Crystal & Case & Functional & Remark & lg(k/s⁻¹) per bond from Eyring theory at 80 °C and c(etchant) = 1 mol/L \\
\hline
aqueous oxidation of the Si-Si bond of SiH(OSiH3)2-SiH3 (a cluster model of silicon's native oxide) by H2O2 & multistep oxidation in 1 M etchant with 3 extra explicit solvent waters & r²SCAN-D4/SMD//B3LYP-D4 & this method missed its lab check; the change with temperature is unreliable & 2.9 \\
the aqueous cleavage of the Si-N bond of Si(NH2)F2-NH2 (a cluster model of silicon nitride) by F⁻ & 3 further explicit waters, etchant at 1 mol/L, associative path & LC-ωPBE-D3(BJ)/SMD//B3LYP-D4 & this method missed its lab check; the change with temperature is unreliable; ωB97M-V's Si-N barriers are far below those from measured etch rates & 3.5 \\